Computed values

TlSn2Se2Cl in Pmn21
functional: optB86b-vdW
net magnetization: 0.00 μ_B/atom